With the RPA on formation and cohesion (on r2SCAN's orbitals), we obtain for BaPdIn4 in Cmcm a cohesive energy E_coh from ACFDT-RPA of 3.06 eV/atom.
With the RPA on formation and cohesion (on r2SCAN's orbitals), we obtain for scandium monogermanide (ScGe) in Cmcm a cohesive energy E_coh from ACFDT-RPA of 4.73 eV/atom and a ΔEf^RPA of -0.83 eV/atom.